First-principles data

crystal  space group  method  magnetization M [μ_B/atom]
Mn₆RuIr  P4/m, No. 83  DFT (r2SCAN)  0.0